Simulation summary

hydroxylated monoclinic ZrO2(-111), with 4.5 bridging OH per nm², surface Zr atom (bonded to 6 O, and to O of the adsorbate; 1.3 Å below the adsorbate-free surface's top heavy atom) beside the adsorbed product of the step O-Hf(NMe2)3* + H2O → O-Hf(NMe2)2(OH)* + HNMe2 (earlier: Hf(NMe2)4 binds at O-H and loses NMe2 as HNMe2), coverage 0.75 per nm²; PBEsol ΔSCF on r2SCAN+rVV10 geometries (remark: its lab check passed, but had no case like this; the product may have lower forms; less sure, as electrons probably drifted into a level that the hole pulls down; less sure for a transition metal in a compound); Zr 3d5/2 BE shift from the substrate signal 0.27 eV
decomposition of adsorbed SiI2OH to adsorbed SiIOH and adsorbed I on the silicon-terminated (10-11) face of hexagonal MoSi2; optB88-vdW//rev-vdW-DF2 (remark: not checked against measurements; the surface itself rearranges); energy of reaction with all species adsorbed separately -0.57 eV
wurtzite BeO in P63mc, B on Be's site next to F on O's site, charge -1, C1 symmetry, atom: the defect's B, with 2 O and 2 Be as neighbours; HSE06 at r2SCAN's lattice; Einstein frequency along the stiffest axis (all other atoms fixed) 884 cm⁻¹
decomposition of surface-bound (CH3)3CNH2 to surface-bound (CH3)3CNH and H on Mo(110) with 10.7 coadsorbed NH per nm², A = 1.12 nm²; harmonic transition-state theory on RPBE//rev-vdW-DF2 (remark: may be too fast, as any rise to the separated fragments isn't counted); log10 of the reactive sticking coefficient at 300 °C, neglecting site blocking by the layer -19.2
Sn-doped antipolar orthorhombic Pbca HfO2 with 6.25% of the cation sites occupied by Sn, in-plane cell vectors of the polar phase's (001) plane scaled by -2% biaxial strain, own orientation of lowest energy, one special quasi-random Hf30Sn2O64 cell; DFT-r2SCAN (remark: not checked against measurements); energy relative to the polar orthorhombic Pca2_1 film -39.4 meV per formula unit
bare Cu(100) substrate, ordered monolayer of the carboxylic acid C13H23F3O2 (R-COOH → RCOO* + ½ H2, R = 12,12,12-trifluorododecyl), coverage 3.16 molecules nm⁻², 1 per surface cell; r2SCAN+rVV10 on rev-vdW-DF2 geometries (remark: this kind of calculation missed its lab check; such changes were mostly too negative); WF shift vs. uncoated substrate -0.22 eV
aqueous oxidation of the Ge-H bond of GeH2(SiH3)-H (a SiGe cluster model) by H2O2 with HF, concerted oxidation pathway, 3 extra explicit waters, 1 mol L⁻¹ pre-associated etchant; ωB97M-V/C-PCM//B3LYP-D4 (remark: this method missed its lab check; B3LYP-D4 and ωB97M-V disagree, so the saddle may be misplaced; probably too high, as this functional overestimates saddles with a long O-O bond; ωB97M-V's barriers for Ge and SiGe are far above those from measured etch rates); Gibbs free energy barrier at 25 °C (largest rise from the reactants or any preceding minimum) 161.2 kJ/mol; common logarithm of the transition-state theory (TST) rate per bond per second with 1 molar pre-associated etchant at 25 °C -15.4
(101)-oriented alpha-cristobalite SiO2 with a surface concentration of 4.9 NH2/nm2, reaction N-H* + MgCp2 → N-Mg(C5H5)* + CpH (first ligand exchange), simulation cell of area 1.63 nm²; r2SCAN+rVV10 (remark: not checked against measurements; a ligand has slipped in that state; the surface is metastable, as it has a lower form); reactant adsorption energy (negative if bound) -0.98 eV
gas-phase ligand exchange Ti(N(CH3)2)2Cl2 + SiH3N(CH3)2 → Ti(N(CH3)2)3Cl + SiH3Cl; ωB97X-D3(BJ); activation entropy at 298 K and 1 bar relative to the separated reactants on the singlet surface -226.2 J/(mol K); ΔZPE‡ (singlet, relative to separated reactants) 9.3 kJ/mol
amorphous Al2O3 film on amorphous InGaZnO4, O atom (bonded to 1 H at 1.00 Å, 1 Ga at 1.90 Å and 1 Zn at 1.95 Å; bonded to the added H; 1.5 Å into the amorphous InGaZnO4 from the interface) at an O vacancy with added 2 H (charge +2; 1.7 Å into the amorphous InGaZnO4 from the interface) in a stack; PBEsol ΔSCF on HSE06 geometries (remark: atoms' shifts narrowly missed their lab check; one small model of the interface); EB(O 1s, with defect) − EB(O 1s, same atom without defect) 2.45 eV; initial-state O 1s binding energy shift relative to the same atom in the defect-free structure 1.89 eV; final-state contribution to the O 1s core-level shift relative to the same atom without the defect 0.56 eV
bare (111) surface of cubic bixbyite In2O3, surface In atom (bonded to 5 O, and to O of the adsorbate; 1.1 Å below the adsorbate-free surface's top heavy atom) beside intact adsorbed MoO2Cl2, adsorbed at a surface density of 0.56 × 10¹⁴ per cm²; r2SCAN ΔSCF on r2SCAN+rVV10 geometries (remark: its lab check passed, but had no case like this; its calibration, in a metal, may not carry over; at best metastable, as a reacted form is lower); binding energy Eb of the indium 3d5/2 level with respect to the vacuum level of the surface without adsorbates (calibrated to one measured line) 449.90 eV
HfZrO4 in Pc, Sr on Hf's site, net spin 1 μB at charge -1 and 0 μB at charge -2; DFT-r2SCAN (remark: one charge is never the lowest (negative U); such barriers missed their lab check, and real ones can be far lower); electron capture barrier Eb (classical, CCD, initial charge state q = -1) 1.03 eV
aqueous oxidation of the Ge-Ge bond of Ge(OGeH3)(GeH3)2-GeH3 (a cluster model of germanium under its native oxide) by HO2⁻, 3 additional explicit water molecules, 1 M etchant, stepwise oxidation; LC-ωPBE-D3(BJ)/SMD//B3LYP-D4 (remark: this method missed its lab check; no saddle was found, so a constrained structure stands in for it); relative Gibbs energy of TS1 (Ge-O formation, 25 °C, separated reactants taken as zero) 20.5 kJ/mol
amorphous indium gallium oxide with an atomic In:Ga ratio of 3:1, Ga atom (bonded to 5 O; to 6 O without the defect; 2.17 Å from the defect) at an O vacancy holding one H (charge +1; as H on metal; the missing O was bonded to 3 In and 1 Ga; nearest metals In at 2.1 Å, Ga at 2.2 Å, In at 2.2 Å, In at 2.5 Å and In at 3.4 Å); DFT-r2SCAN (remark: not checked against measurements; a learned potential made the glass; without the cell's charged background, about 0.2 eV higher per unit of positive charge; with the core hole its sign may differ); initial-state Ga 1s binding energy relative to the average for gallium in the defect-free film 0.00 eV; Ga 1s binding energy shift in the initial-state approximation, relative to the same atom without the defect 0.52 eV
zincblende zinc(II) selenide in F-43m, Ti incorporated on the Zn sublattice, spin magnetic moments of 1 and 2 μB in charge states +1 and 0, respectively; DFT-r2SCAN; mass-weighted atomic displacement between the relaxed +1 and 0 charge states 1.99 amu^½ Å; max. atomic displacement, +1/0 0.07 Å
MgZnSe2 in P-4m2, K at an interstitial site, chemically ordered alloy; r2SCAN+rVV10 (remark: the guest may have taken a host atom's site; this charge state isn't settled); Q_Bader(K), q = -1 0.74 e
antipolar orthorhombic (Pbca) Hf0.5Zr0.5O2 with Ho on 12.5% of the cation sites and compensating vacancies on 3.12% of the O sites, stress-free, one quasi-random Hf14Zr14Ho4O62 cell; r2SCAN+rVV10; ECN of O 3.4; d_mean(O), bond length 2.144 Å
C interstitial near the Al2O3/4H-SiC(0001) interface, 5.4 Å into 4H-SiC from interface 2, C face (000-1) of 4H-SiC against Al2O3, bonded to 1 C + 2 Si at charge +2 and to 4 Si at charge -2; DFT-HSE06 (remark: one site in one model; its depth differs with its charge; this method missed its lab check; includes rebonding); vertical (+2 → +1) level relative to the valence band maximum of 4H-SiC 1.72 eV; E_relax after vertical transition (+2 → +1) 0.88 eV; vertical (+1 → +2) level relative to the valence band maximum of 4H-SiC 0.32 eV; E_relax after vertical transition (+1 → +2) 0.51 eV; ΔQ between the relaxed geometries of charge states +2 and +1 15.0 amu^½ Å
AlH(CH3)/Al-terminated RuAl(100) with an Cl precoverage of 5.6 nm⁻², A = 1.07 nm²; rev-vdW-DF2 (remark: this method missed its lab check on clean surfaces; the search may have missed a lower arrangement of the layer); reaction energy for formation from Al(s) and CH4(g) -0.77 eV; ΔΔE_ads vs. clean surface (positive = weaker binding) -0.96 eV
ScCp2Cl adsorbed on Al/Sc-terminated Al3Sc(111) precovered with 6.9 CH3 per nm², A = 2.03 nm²; rev-vdW-DF2 (remark: this method missed its lab check on clean surfaces); binding energy to the surface (negative if bound) -0.77 eV
elemental silicon-I, substitutional Au atom complexed with a substitutional S atom, charge +1, spin 1, about C3v symmetry, nucleus: Si with 4 Si at 2.35 to 2.36 Å, 5.9 Å from the atom with the most spin, mean of 3 alike; DD-PBE0 on HSE06 geometries (remark: the ground state is unsure; the isotropic part lacks core polarization); Si-29 contact hyperfine constant -5.43 MHz; anisotropic ²⁹Si hyperfine constant b (A∥ = a + 2b) -1.43 MHz
C in Fd-3m, Zr on C's site at the intrinsic stacking fault on (111), charge 0; HSE06 on r2SCAN geometries (VASP) (remark: not checked against measurements; a lower structure may be missing); segregation energy at the site closest to the fault plane (negative = bound) -0.889 eV
S on O's site near the interface of amorphous HfO2 on monolayer MoS2, 1.2 Å into the amorphous HfO2 from interface 1, at a site bonded to 3 Hf, Fermi level at the VBM of monolayer MoS2, against orthorhombic S8 and O2 molecules; HSE06+D3(BJ) (remark: one site in one model; includes a wider rearrangement of the stack; not converged with the cell's size; not checked against measurements); ΔHf (q = +6) -2.76 eV; ΔHf (q = +4) -2.24 eV; ΔHf (q = +3) -0.26 eV
amorphous In-Ga-Zn-O (In:Ga:Zn = 1:1:4), O atom (bonded to 2 In and 2 Zn; 2.79 Å from the defect) at an O vacancy with one H 3.6 Å away (charge -1; as H on metal; the missing O was bonded to 2 In and 2 Zn; the metals nearest to the vacant site are In at 1.8 Å, In at 2.1 Å, Zn at 2.3 Å, Zn at 2.4 Å and In at 3.5 Å); DFT-r2SCAN (remark: not checked against measurements; a learned potential made the glass; it may ionize in a larger cell; metals trap two of the electrons, and in HSE06 such forms are almost never as stable as charge +1; without the cell's charged background, about 0.2 eV higher per unit of positive charge; with the core hole its sign may differ); initial-state O 1s binding energy relative to the average for oxygen in the defect-free film -0.64 eV; O 1s binding energy shift in the initial-state approximation, relative to the same atom without the defect -0.29 eV